Calculated properties

With DFT (r2SCAN), we obtain for the Zn$_3$Zr$_2$(001) surface [#63] (film thickness 8.4 Å) a work function of 4.14 eV.